Computed values

Compound	Symmetry	Functional	Result
Rb2HgAcF8	P-1	r2SCAN meta-GGA	electrons per atom (filled shells, Rb 4p) 6.0; band centre from the valence band top (filled shells, Rb 4p) -7.07 eV; electrons per atom (filled shells, Hg 5d) 9.5; band centre from the valence band top (filled shells, Hg 5d) -4.81 eV; electrons per atom (filled shells, Ac 6d) 0.8; band centre from the valence band top (filled shells, Ac 6d) -2.01 eV
SrZnSb	C2/m, monoclinic	r2SCAN+rVV10	electrons per atom (filled shells, Zn 3d) 10; band centre from the valence band top (filled shells, Zn 3d) -7.57 eV; electrons per atom (filled shells, Sb 5s) 1.8; band centre from the valence band top (filled shells, Sb 5s) -9.40 eV; electrons per atom (filled shells, Sb 5p) 4.8; band centre from the valence band top (filled shells, Sb 5p) -2.37 eV
Hf2ZrInC	P4/mmm	r2SCAN meta-GGA	electrons per atom (filled shells, In 5p) 2.5; band centre from the Fermi level (filled shells, In 5p) -2.79 eV; electrons per atom (filled shells, C 2p) 3.3; band centre from the Fermi level (filled shells, C 2p) -3.93 eV
Y2Co	C2/m, monoclinic	r2SCAN meta-GGA	electrons per atom (filled shells, Y 4d) 2.1; band centre from the Fermi level (filled shells, Y 4d) -1.44 eV; electrons per atom (filled shells, Co 3d) 7.9; band centre from the Fermi level (filled shells, Co 3d) -1.89 eV